Calculated properties

orthorhombic GaAlNAs (Pmm2) was studied in GGA-PBEsol, where its mean atomic volume equals 16.0 Å3/atom. L12 Rh3Ti was studied in HSE12s (remark: doubtful: the k-mesh, or the interpolation on it, may be too coarse), where its density of electronic states g(E) within roughly 0.2 eV on either side of the Fermi level equals 0.560 states/eV per atom. rhombohedral Ga6AsP5 (R3) was studied in r2SCAN meta-GGA, where its orientationally averaged effective hole mass (harmonic average) equals 0.262 m_0. triclinic Sn2S3Se (P-1) (-2.4% isotropic strain within the (001) plane) was studied in rev-vdW-DF2 (remark: doubtful), where its orientationally averaged effective hole mass (harmonic average) equals 0.617 m_0. Within r2SCAN meta-GGA, monoclinic Al4AgCo2Ir (C2) (remark: doubtful: it includes the strain energy of another functional's geometry) is found to have an energy per atom referenced to the R-3m atomic arrangement of -6.681 meV atom⁻¹. orthorhombic CuAg9 (Pmmm) was studied in PET-MAD-S 1.6 (machine-learned potential), where its heat of formation equals 0.04 eV per atom. Within r2SCAN+rVV10, orthorhombic Ga2CuHf (Cmcm) is found to have a density of electronic states g(E) within roughly 0.2 eV on either side of the Fermi level of 0.430 states/eV per atom. orthorhombic Sr3BaO3 (Imm2) (-0.5% isotropic strain within the (001) plane) was studied in r2SCAN meta-GGA, where its mean atomic volume equals 27.7 Å3/atom. Within revTPSS, rocksalt strontium oxide is found to have an orientationally averaged effective hole mass (harmonic average) of 0.825 m_0. hexagonal silicon pyrophosphate (SiP2O7) (P63/m) (-2% isotropic strain within the (0001) plane) was studied in GGA-PBEsol, where its ε(0) equals 6.0. rhombohedral As4Te3 (R-3m) was studied in HSE06 hybrid DFT, where its calculated VBM–CBM gap equals 0.00 eV. Within DFT-LDA, rhombohedral Ag2Se3 (R-3m) is found to have a mean atomic volume of 19.7 Å3/atom. Ni2MoGe2Si4 (C222) (on the lattice of Ti2MoGe2Si4) was studied in GGA-PBEsol, where its density of electronic states g(E) within roughly 0.2 eV on either side of the Fermi level equals 0.617 states/eV per atom. hexagonal scandium phosphate (ScPO4) (P6222) (at the lattice parameters of AlPO4) was studied in TASK, where its calculated minimum vertical band gap equals 7.839 eV. cubic CoLiCs2C6N6 (Fm-3m) was studied in PET-OMat-S (machine-learned potential), where its heat of formation equals -0.27 eV per atom. monoclinic Ni3Pt5Fe2 (C2/m) ([010] axis strained uniaxially by +1%) was studied in GGA-PBEsol, where its net magnetization equals 0.95 μ_B/atom. Within GGA-PBEsol, Nb3ZnIn2 (P4/mmm) (at 6 GPa) is found to have a mean atomic volume of 17.1 Å3/atom. Within SOGGA11, orthorhombic Zr3GeP (Cmcm) is found to have a mean atomic volume of 20.6 Å3/atom. Within DFT-LDA, trigonal GeSnS2Te2 (P-3m1) is found to have a mean atomic volume of 22.8 Å3/atom. orthorhombic Ni5PtFeMn (Amm2) was studied in HSE06 hybrid DFT, where its mean atomic volume equals 12.1 Å3/atom. C16H12N2O8PtS4 (P-1) was studied in DFT-LDA, where its effective mass of electrons equals 1.34 m_0. orthorhombic V3WO8 (Cmmm) (+1% isotropic strain within the (001) plane) was studied in PET-OMat-S (machine-learned potential), where its strain energy per atom equals 1.788 meV atom⁻¹ and its mean biaxial stress (tension positive) equals 2.667 GPa. SrZrTeO6 (P312) (at 9 GPa) was studied in r2SCAN meta-GGA (remark: doubtful), where its orientationally averaged effective hole mass (harmonic average) equals 6.516 m_0. tetragonal Al3Rh2Fe (P4/mmm) was studied in optB86b-vdW, where its heat of formation equals -0.85 eV per atom. Within GGA-PBEsol, trigonal TiTa2Si3C6 (P3m1) (+2% isotropic strain within the (11-20) plane) is found to have a strain energy per atom of 12.07 meV atom⁻¹ and a mean biaxial stress (tension positive) of 8.025 GPa. orthorhombic WGdO4 (Cmmm) was studied in MACE-MPA-0 (machine-learned potential), where its lowest zone-center optical phonon frequency (negative if imaginary) equals 74.19 cm^-1. Within r2SCAN meta-GGA, monoclinic IrFeMn4Ta2 (Pm) (remark: not the ground state; doubtful) is found to have a heat of formation of -0.10 eV per atom. Within GGA-PBEsol, trigonal Zn4Cd2Se3Te3 (P3m1) is found to have a mean atomic volume of 27.1 Å3/atom. Within DFT-LDA, tetragonal MnLi2GeSe4 (I-42m) is found to have a net magnetization of 0.62 μ_B/atom. sudovikovite (platinum diselenide) ([11-20] axis strained uniaxially by +0.5%) was studied in r2SCAN+rVV10, where its density of electronic states g(E) within roughly 0.2 eV on either side of the Fermi level equals 0.173 states/eV per atom and its average Fermi velocity equals 3.521 10⁵ m/s. Within SevenNet-l3i5 (machine-learned potential), monoclinic NbTaLa2O8 (C2) is found to have a lowest zone-center optical phonon frequency (negative if imaginary) of 95.60 cm^-1. Within HSE06 hybrid DFT, orthorhombic Ga4N2AsSb (Pmm2) is found to have a heat of formation of 0.00 eV per atom.